According to DFT-LDA, Bi2Se3 [Pnma] ((010) plane strained biaxially by -4.5%) has an electron band mass of 0.21 m_0. As measured, unstrained Bi2Se3 (trigonal, R-3m) has an electron mass of 0.15 m_e (density-of-states).